r2SCAN molecular dynamics run on Si(100)-(2×1), with one F on each dimer atom, one impact of a neutral 35 eV Ar atom, incident along the normal, aimed at a point 0.1 Å from the highest Si atom, on a line that passes 0.59 Å from F 1.5 Å above the top and 0.10 Å from Si at the top, slab at 0 K, depths below the host's highest atom, negative above it (remark: one trajectory, not a mean) finished: change in potential energy ΔU at t = 1 fs = -0.01 eV, change in potential energy ΔU at t = 6 fs = 0.13 eV, change in potential energy ΔU at t = 11 fs = 1.83 eV, change in potential energy ΔU at t = 16.4 fs = 9.75 eV, change in potential energy ΔU at t = 19 fs = 11.51 eV, change in potential energy ΔU at t = 23.9 fs = 5.22 eV